Simulation summary

CdI2-type MgI<sub>2</sub> (space group P-3m1), 2D form, number of layers: 2; HSE06@PBE; ionization potential 6.97 eV
1T-HfSe<sub>2</sub> (space group P-3m1), 2D form, number of layers: 2; DFT-PBE; ionization potential 5.48 eV
HfSnO4 (space group Cmmm), (100) surface, 10.3 Å film; HSE06@PBE; ionization potential 8.53 eV
1T-GeI<sub>2</sub>, 2D form, number of layers: 3; rev-vdW-DF2; ionization potential 5.94 eV
stishovite (SiO<sub>2</sub>), (100) slab, slab thickness = 6.4 Å; DFT-PBE; ionization potential 8.71 eV [experiment: SiO2 (amorphous): ionisation energy 9.4 eV]
akimotoite (MgSiO<sub>3</sub>), (0001) slab, slab thickness = 13.7 Å; PBEsol+D3; ionization potential 4.95 eV
Mg<sub>2</sub>ZnO<sub>3</sub> (space group Immm), (001) slab, slab thickness = 4.5 Å; DFT-PBE; ionization potential 3.91 eV
thortveitite-type In<sub>2</sub>Si<sub>2</sub>O<sub>7</sub>, (110) slab, slab thickness = 15.4 Å; PW91; ionization potential 7.18 eV
ordered AlP<sub>0.5</sub>As<sub>0.5</sub> (space group R3m), (11-20) slab, slab thickness = 7.9 Å; DFT-PBEsol; ionization potential 5.57 eV
InS (space group P-6m2), sheet, 2 layers; PBE+D3(BJ); ionization potential 6.10 eV
CdI2-type SnSe<sub>2</sub>, 2D form, 1-layer-thick film; PBE+rVV10L; ionization potential 5.98 eV
In4GaAs2Sb3 (space group R3m), (11-20) surface, 4.4 Å film; DFT-PBE; ionization potential 4.80 eV
Cd<sub>2</sub>ZnS<sub>2</sub>Se (space group Imm2), (100) slab, slab thickness = 8.1 Å; DFT-PBEsol; ionization potential 5.92 eV
tetragonal HfO<sub>2</sub>, (100) slab, slab thickness = 8.9 Å; vdW-DF-cx; ionization potential 5.06 eV
ordered Mg<sub>0.2</sub>Zn<sub>0.8</sub>S (space group R3m), (11-20) slab, slab thickness = 3.8 Å; PBEsol+D3(BJ); ionization potential 6.12 eV
ordered Sn<sub>0.5</sub>Ge<sub>0.5</sub>Se<sub>2</sub> (space group C2/m), 2D form, 1-layer-thick film; MS2; ionization potential 5.91 eV